Simulation summary

Formula; Symmetry; Theory; Result
Ca2Cu3AlSi4; P-4m2; DFT (r2SCAN); "ε_2^inter(0.5 eV) 22; ε_2^inter(0.75 eV) 23; ε_2^inter(1 eV) 15; ε_2^inter(1.25 eV) 9.7; ε_2^inter(1.5 eV) 11; ε_2^inter(2 eV) 15"
PuNiAs; P63/mmc, hexagonal; DFT (r2SCAN); "ε_2^inter(0.5 eV) 20; ε_2^inter(0.75 eV) 15; ε_2^inter(1 eV) 26; ε_2^inter(1.25 eV) 16; ε_2^inter(1.5 eV) 23; ε_2^inter(2 eV) 17"
BaScPt2Ga2; P-3m1, trigonal; DFT (r2SCAN); "ε_2^inter(3 eV) 13; ε_2^inter(5 eV) 7.2"
UNi4Al; F-43m; DFT (r2SCAN); "ε_2^inter(3 eV) 19; ε_2^inter(5 eV) 12"
Sc3HfNi2; Pmc21, orthorhombic; DFT (r2SCAN); "ε_2^inter(3 eV) 14; ε_2^inter(5 eV) 7.7"
Y6C2ON2; C2/m, monoclinic; DFT (r2SCAN); "ε_2^inter(3 eV) 5.4; ε_2^inter(5 eV) 5.0"
TiMnIrZn; F-43m, cubic; DFT (r2SCAN); "ε_2^inter(3 eV) 25; ε_2^inter(5 eV) 8.7"
Sc5PdGa2; I4/mcm, tetragonal; DFT (r2SCAN); "ε_2^inter(0.5 eV) 82; ε_2^inter(0.75 eV) 55; ε_2^inter(1 eV) 39; ε_2^inter(1.25 eV) 32; ε_2^inter(1.5 eV) 25; ε_2^inter(2 eV) 13"
Hf2RhCu3; P4mm, tetragonal; DFT (r2SCAN); "ε_2^inter(0.5 eV) 44; ε_2^inter(0.75 eV) 35; ε_2^inter(1 eV) 21; ε_2^inter(1.25 eV) 17; ε_2^inter(1.5 eV) 16; ε_2^inter(2 eV) 17"
Y2Cu3Zn; Cm, monoclinic; DFT (r2SCAN); "ε_2^inter(3 eV) 8.8; ε_2^inter(5 eV) 5.2"
Hf5CuSn3; P63/mcm, hexagonal; DFT (r2SCAN); "ε_2^inter(3 eV) 14; ε_2^inter(5 eV) 12"
La3Rh2PtIn3; P-62m, hexagonal; DFT (r2SCAN); "ε_2^inter(3 eV) 13; ε_2^inter(5 eV) 8.3"
Ti5NbSn2; I4/mmm, tetragonal; DFT (r2SCAN); "ε_2^inter(0.5 eV) 72; ε_2^inter(0.75 eV) 49; ε_2^inter(1 eV) 40; ε_2^inter(1.25 eV) 34; ε_2^inter(1.5 eV) 29; ε_2^inter(2 eV) 20"
TbRh2Ge2; I4/mmm, tetragonal; DFT (r2SCAN); "ε_2^inter(0.5 eV) 48; ε_2^inter(0.75 eV) 38; ε_2^inter(1 eV) 31; ε_2^inter(1.25 eV) 23; ε_2^inter(1.5 eV) 20; ε_2^inter(2 eV) 16"
SnTe; Cmcm, orthorhombic; r2SCAN+rVV10; "ε_2^inter(0.5 eV) 0.00; ε_2^inter(0.75 eV) 1.3; ε_2^inter(1 eV) 17; ε_2^inter(1.25 eV) 36; ε_2^inter(1.5 eV) 64; ε_2^inter(2 eV) 36"
La3Ir2In3; C2/m, monoclinic; DFT (r2SCAN); "ε_2^inter(0.5 eV) 55; ε_2^inter(0.75 eV) 37; ε_2^inter(1 eV) 32; ε_2^inter(1.25 eV) 27; ε_2^inter(1.5 eV) 25; ε_2^inter(2 eV) 19"